Simulation summary

Calculations on layered hexagonal (held flat) AlN with Mg on 8.33% of the cation sites and Ti on 8.33% of the cation sites (clamped to the wurtzite phase's (0001) plane at +1% biaxial strain, one quasi-random Al40Mg4Ti4N48 cell) with LDA (remark: not checked against measurements) yield a cell length a of 3.162 Å and a c-axis lattice constant of 4.307 Å.

Calculations on Ca on Ga's site next to a vacancy of O in beta-Ga2O3 (space group C2/m) (in its lowest form at each charge) with HSE06 (remark: not checked against measurements) yield a P_min (q = +1, E_F at VBM), lowest principal value of the elastic dipole tensor P_ij (P > 0 for expansion) of 6.6 eV, an intermediate principal value of the elastic dipole tensor (positive = expansive) for charge state +1, Fermi level at the VBM of 11.6 eV and a largest principal value of the elastic dipole tensor in charge state +1 with the Fermi level at the VBM (positive for lattice expansion) of 15.1 eV.

With HSE06 on r2SCAN geometries, we obtain for gallium interstitial in amorphous Ga2O3 (charge q = +1, E_F − E_VBM = E_g/2, mean of the per-cell minimum-energy sites) (remark: not checked against measurements; a learned potential made the glass; charge or spin leaves the guest in some cells; an electronic state is unsure) a solution energy referenced to the isolated Ga atom of -3.84 eV.

Calculations on the reaction Ru(C6H6)* → Ru(cyclo[CCHCHCHCHCH])* + H* on Al/Ru-terminated RuAl(110) with rev-vdW-DF2 yield a C-H separation at the saddle point for the dissociating bond of 1.62 Å, a magnitude of the imaginary vibrational wavenumber at the saddle point, slab kept rigid of 762 1/cm, a net Bader charge of the adsorbate at the transition state of -1.05 e and a ZPVE correction to the forward barrier height of -0.25 eV.

Calculations on yttrium diffusing by the vacancy mechanism in OsAl (space group Pm-3m) (on the Os sublattice, in a pair with one Os vacancy) with RPBE on r2SCAN geometries (remark: not checked against measurements) yield a solute–vacancy binding enthalpy at 0 K (positive when the pair is bound) of 0.19 eV.

Calculations on a free-standing (0001) nanofilm (thickness 0.98 nm) of Ta2N (tantalum heminitride) (space group P-3m1) (6-atomic-layer slab, both surfaces Ta-terminated, unrelaxed spacing of 1.26 Å to the subsurface N layer, T = 300 K, transport along [1-100]) with PBEsol + non-self-consistent spin-orbit coupling on rescaled r2SCAN geometries (remark: not checked against measurements) yield a ballistic conductance per unit width for a Fermi level shift of -0.2 eV of 10.8 G₀/nm, a ballistic conductance per unit width for a Fermi level shift of -0.1 eV of 9.22 G₀/nm, a ballistic conductance per unit width for a Fermi level shift of +0.1 eV of 7.93 G₀/nm and a ballistic conductance per unit width for a Fermi level shift of +0.2 eV of 8.00 G₀/nm.

With r2SCAN ΔSCF, we obtain for a complex of a vacant aluminum site and a silicon substitutional on aluminum in AlAs (aluminium arsenide) (charge -2, atom: As with 3 Al at 2.40 to 2.41 Å, 2.2 Å from the defect) (remark: such values missed their lab check; one k-point can split like atoms by about 0.3 eV) an As 3d BE shift due to initial-state effects, relative to the perfect lattice of -1.45 eV.

With r2SCAN+rVV10//rev-vdW-DF2, we obtain for the reaction Ir(MeCp)(cod)* → Ir(cyclo[C(CH2)CHCHCHCH])(cod)* + H* on Ir(100) (cod: 1,5-cyclooctadiene) (remark: this method puts whole depositions too far uphill; an adsorbate's ring lies on the surface, and has nearly left its metal) an energy change of the surface reaction, each species adsorbed on its own of -4.02 eV.

With G0W0@ωB97X-D3(BJ)//ωB97X-D3(BJ), we obtain for gaseous ZnBr (name: zinc monobromide) (remark: not checked against measurements) a BE of occupied level 1 (levels counted from the highest, degeneracies grouped) of 8.7 eV, a BE of occupied level 2 (levels counted from the highest, degeneracies grouped) of 10.5 eV, a BE of occupied level 3 (levels counted from the highest, degeneracies grouped) of 11.8 eV, a BE of occupied level 4 (levels counted from the highest, degeneracies grouped) of 12.5 eV, a BE of occupied level 5 (levels counted from the highest, degeneracies grouped) of 18.0 eV and a BE of occupied level 6 (levels counted from the highest, degeneracies grouped) of 23.3 eV.

Calculations on a complex of interstitial hydrogen and a phosphorus substitutional on silicon in zinc blende carborundum (3C polytype, charge +1, spin 1/2, about C3v symmetry, nucleus: H with 1 C at 1.09 Å and 1 P at 1.72 Å, part of the defect, 1.72 Å from the atom with the most spin) with DD-PBE0 on HSE06 geometries (remark: this charge is never the stable one) yield a ¹H Fermi contact coupling of -13.2 MHz, a ¹H anisotropic hyperfine constant b (A∥ = a + 2b) of 13.6 MHz and a site spin magnetisation (Voronoi-cell integration) of 0.042 electrons.

Calculations on N2O(ads) → N2(ads) + O(ads) on acetylacetonate-covered Ru(0001) (2.5 ligands/nm²) (1.59 nm² cell, acac: acetylacetonate) with harmonic transition-state theory on rev-vdW-DF2 (remark: this method missed its lab check on clean surfaces' barriers) yield a log10 k_fwd (s⁻¹) at 200 °C of 12.1, a log10 k_fwd (s⁻¹) at 300 °C of 12.4, a log10 k_fwd (s⁻¹) at 400 °C of 12.5, a 300 °C reverse rate constant per site at unit coverages, log10(k/s⁻¹) of -11.2 and a log₁₀ of the reaction probability per gas-surface collision at 300 °C, without blocking by the layer of 0.0.

With r2SCAN, we obtain for a Ga atom (with a share of the trapped electrons; neighbours O at 1.87, 1.89 and 1.91 Å; nearest metal In at 2.67 Å; 1.78 Å from the defect) at an O vacancy (charge 0; the missing O was bonded to 1 In and 2 Ga; nearest metals In at 1.7 Å, Ga at 1.8 Å, Ga at 2.8 Å, Ga at 3.1 Å and In at 3.3 Å) in amorphous In-Ga oxide (In:Ga = 1:2) (remark: a learned potential made the glass; includes a lasting rearrangement of the glass) a gain ΔN_s in sphere-integrated s-state occupation, referenced to the same atom in the defect-free system of 0.08.

Calculations on the breaking of the Zr-O bond in a cluster model of ZrO2, Zr(OH)3-OZr(OH)3, on reaction with F⁻ in the aqueous phase (explicit solvation by 6 extra H2O, etchant conc. 1 M, alternate mechanism to the lowest found, via initial addition of the new ligand to the metal) with ωB97M-V/SMD//B3LYP-D4 (remark: this method missed its lab check; the metal has fewer neighbors than in many solids, so may react far more easily than its film; the metal may hold too few waters; ωB97M-V's barriers on metals are below measured ones; forms with a further bridge, which can be much lower, were left out) yield a ΔG‡(25 °C, largest rise from reactants or any earlier minimum) of 61.2 kJ mol⁻¹.

With RPBE//rev-vdW-DF2, we obtain for the surface step Si2H6* + Cl* → SiH3SiH2* + HCl* on the Si-terminated TaSi2(10-12) surface carrying 9.2 preadsorbed Cl per nm² (periodic surface cell of 1.53 square nanometres) (remark: the surface itself rearranges; the layer rearranges into a higher form than its reference, and a lower one may exist; the layer has a lower arrangement that the search missed; the barrier may be too high, as the path starts above the reactants' lowest state; may include a further rebuilding of the surface; the layer is metastable) a reverse reaction barrier with respect to separately adsorbed products of 2.72 eV.

Calculations on Ni(NH2OH)(OH)(H2O)4⁺ (aq) (octahedral, triplet, ligand bound by 1 amine N, protonated at O on N; ligand, in any protonation state: hydroxylamine) with ωB97M-V/SMD//B3LYP-D4 with no outer waters yield an intrinsic atomic orbital partial charge on nickel of 1.36 e, a partial charge of the coordinated NH2OH group in the intrinsic atomic orbital basis of -0.01 e, an average IAO charge per water ligand of 0.08 e, an IAO charge on the hydroxide ligand of -0.69 e, a max q_IAO(H) of 0.432 e and a Ni spin population of 1.75.

With ωB97X-D3(BJ), we obtain for the reaction of SiH3N(CH3)2 with CH3CH(CH3)OH to form SiH3OCH(CH3)2 and HN(CH3)2 in the gas phase an entropy of activation at 298 K and 1 bar (singlet pathway, from separated reactants) of -188.8 J/(mol K) and a ZPE contribution to ΔH‡ relative to the separated reactants on the singlet surface of -2.3 kJ mol⁻¹.